First-principles data

orthorhombic Mn₂SiO₅ (Cmc2₁) | r²SCAN | maximum site-projected spin moment 3.850 μB
DyCo4Al8 (I4/mmm) | PBE | lattice parameter a 8.530 Å | c 5.102 Å
orthorhombic GaInSe₂ (I222), (001) plane strained biaxially by +0.75% | r²SCAN | strain-induced change in total energy 0.520 meV/atom | avg. in-plane stress (+ = tension) 0.483 GPa
stishovite (silicon dioxide) (P4₂/mnm) | non-SCC DFTB (tight binding) | structural energy difference relative to the Cmce form 145.2 meV/atom
tetragonal BiNaTe₂ (I4₁/amd), applied [110]–[001] shear of +2.25% | PBEsol (remark: doubtful: the cells may differ in a second way, such as a distortion that only some of them made, so their differences needn't come from the stated change) | strain-induced change in total energy 0.115 meV/atom | shear stress τ 0.157 GPa
trigonal CSi₃ (P3m1), ε_[0001] = +0.5%, uniaxial | PBEsol | calculated band-gap energy 0.00 eV
ZrHfSe₂Te₂, free-standing 2D crystal, both in-plane lattice constants changed by +1.2% | PET-OMat-S (machine-learned potential) | strain-induced change in total energy 2.361 meV/atom | average in-plane stress σ_2D (+ tensile, − compressive) 0.712 N/m
beta-silicon nitride (P6₃/m), ε_[0001] = -1%, uniaxial | PBEsol | mean ε_trans 0.192 %
trigonal PbSiP₂ (P3m1), under an applied pressure of 8 GPa | PBE+D3(BJ) | lattice parameter a 3.511 Å | c 7.956 Å | D_calc 5.811 g/cc | nearest-neighbor distance averaged over all atoms 2.304 Å | distance from phosphorus to the closest atom in its first coordination shell 2.169 Å | longest P–neighbour distance in the first coordination sphere 2.249 Å
NbZrN2 (P-6m2) | PET-OMat-S (machine-learned potential) | volume 11.5 A^3/atom
cubic CaFCl (F-43m) | HSE06@PBE | calculated band-gap energy 8.21 eV
orthorhombic VHfO₄ (Cmmm) | r²SCAN | maximum site-projected spin moment 1.019 μB